Simulation summary

HfSiO4 (I41/amd), interstitial As / r2SCAN with HSE06 band edges (remark: a lower state may be missing; the host's gap may be too narrow) / transition level above valence band (+1/-1): 4.10 eV / transition level below conduction band (+1/-1): 3.14 eV / transition level above valence band (-1/-3): 5.07 eV / transition level below conduction band (-1/-3): 2.18 eV
monoclinic InGaZnO4 (indium gallium zinc oxide) (P2/m), N_O-Zn_Ga complex, with its cations ordered, on the O site with 1 Ga + 3 In neighbours at a mean 2.15 Å, net spin 1 μB at charge +3 and 2 μB at charge +2, in a metastable form at charge +2 / r²SCAN (remark: it has rearranged away from the named sites; an unsure charge correction; this method missed its lab check) / transition level above valence band (+3/+2): 1.76 eV / transition level below conduction band (+3/+2): 0.03 eV
alpha-quartz silicon(IV) oxide, C_O-F_O complex, net spin 0 μB at charge +1 and 1 μB at charge 0 / HSE06 / transition level above valence band (+1/0): 1.47 eV / transition level below conduction band (+1/0): 6.35 eV
InP (indium monophosphide), Au_In defect, in its lowest form at each charge / HSE06 (remark: the spin is unsure) / transition level above valence band (0/-1): 0.46 eV / pressure coefficient of the transition level's height above the valence band (0/-1): -2 meV/GPa / pressure coefficient of the transition level's depth below the conduction band (0/-1): 90 meV/GPa
rutile tin(IV) oxide, Ca_Sn defect, in its lowest form at each charge / DD-r2SCAN (remark: not checked against measurements) / transition level above valence band (0/-1): 1.55 eV / pressure coefficient of the transition level's height above the valence band (0/-1): -2 meV/GPa / pressure coefficient of the transition level's depth below the conduction band (0/-1): 56 meV/GPa
InAlP2 (P-4m2), As on In's site / HSE06 / transition level above valence band (+2/+1): 0.72 eV / transition level below conduction band (+2/+1): 1.55 eV / transition level above valence band (+1/0): 1.09 eV / transition level below conduction band (+1/0): 1.18 eV
interstitial Ti inside the layer in free-standing monolayer TiS3 / rev-vdW-DF2 (remark: a carrier spreads over the cell; the same atoms are lower as another defect; such values missed their lab check) / transition level above valence band (+1/0): 0.16 eV / transition level below conduction band (+1/0): 0.13 eV / transition level relative to the vacuum level (+1/0): -5.41 eV
an extra La atom in amorphous SiO2 of low density, mean over cells' lowest sites / r2SCAN+rVV10 on r2SCAN geometries (remark: not checked against measurements; the glass is a bond-switching model) / transition level above valence band (+2/+1): 1.99 eV / transition level above valence band (+1/0): 4.92 eV
α-aluminum(III) oxide, Ge_Al defect, net spin 0 μB at charge -1 and 1 μB at charge -2 / HSE06 (remark: one charge is never the lowest (negative U)) / transition level above valence band (-1/-2): 7.78 eV / transition level below conduction band (-1/-2): 0.33 eV
orthorhombic Si2CN4 (silicon carbodiimide nitride) (Aea2), Y_Si defect / HSE06 (remark: the host's gap may be too narrow; not checked against measurements) / transition level above valence band (+3/0): 0.72 eV / transition level below conduction band (+3/0): 5.07 eV / transition level above valence band (0/-1): 0.80 eV / transition level below conduction band (0/-1): 4.98 eV
4H-carborundum, substitutional vanadium impurity at the Si site adjacent to a H interstitial, on the quasi-cubic site of Si, net spin 0 μB at charge +2 and 1 μB at charge +1 / r²SCAN (remark: this method missed its lab check) / transition level above valence band (+2/+1): 0.55 eV / transition level below conduction band (+2/+1): 2.06 eV
monoclinic hafnium(IV) oxide (P21/c), V_Hf-V_O complex, on the O site with 3 Hf neighbours at a mean 2.08 Å, net spin 0 μB at charge -2 and 1 μB at charge -3, in a metastable form at charge -2 / HSE06 / transition level above valence band (-2/-3): 4.99 eV / transition level below conduction band (-2/-3): 0.73 eV
GaP (gallium monophosphide), B_i defect / DD-RSH-CAM (remark: a lower state may be missing; this method missed its lab check) / transition level above valence band (+1/-1): 1.50 eV / transition level below conduction band (+1/-1): 0.81 eV
MgO (magnesium monoxide), Pt_Mg defect, net spin 1 μB at charge -1 and 0 μB at charge -2 / r²SCAN (remark: this method missed its lab check) / transition level above valence band (-1/-2): 4.69 eV / transition level below conduction band (-1/-2): 1.00 eV
GaAs (gallium monoarsenide), Te_As-V_As complex, net spin 0 μB at charge +2 and 1 μB at charge +1 / HSE06 (remark: one charge is never the lowest (negative U)) / transition level above valence band (+2/+1): 0.65 eV / transition level below conduction band (+2/+1): 0.70 eV
cubic gallium aluminum phosphide Ga3AlP4 (P-43m), As_Al defect, an ordered alloy / G₀W₀@r2SCAN + r2SCAN relaxation energies (remark: a charge may not be stable; not converged with the cell's size; not checked against measurements) / transition level above valence band (0/-1): 2.50 eV